Computed values

Formula; System; Method; Remark; Log10 of the Eyring rate per bond in s⁻¹ (80 °C, 1 mol/L of etchant)
cleavage of the Si–O bond by H2O2 (O–O bond retained) in water for the SiF3-OSiH3 cluster model of SiO2; 1 M etchant, 3 more waters treated explicitly, associative channel; PBE0-D3(BJ)/SMD//B3LYP-D4; "this method missed its lab check; the change with temperature is unreliable"; 1.7